- CO-adsorbed α-quartz SiO₂ (0001) surface, 9.7 geminal silanol groups/nm², intact molecule, surface coverage 0.70 nm^-2: r2SCAN+rVV10 smallest interatomic distance between non-bonded adsorbate C and surface Si atoms 3.58 Å, largest change in C–O bond distance upon adsorption -0.001 Å